First-principles data

We ran PBE+U on TlMnGeO4 [Pnma] and found that its computed gap between filled and empty bands at the mesh's k-points, which can be wider than the band gap (0 if under 0.1 eV) is 0.00 eV.

We ran DFT-PBE on ErSmFe17C2 [Cm] (remark: 4f levels left out) and found that its computed gap between filled and empty bands at the mesh's k-points, which can be wider than the band gap (0 if under 0.1 eV) is 0.00 eV.